Within HSE06 hybrid DFT, monoclinic LiNb$_{13}$O$_{33}$ [C2/m] (strained +0.75% in shear between [100] and [010]) is found to have a shear stress of 0.123 GPa.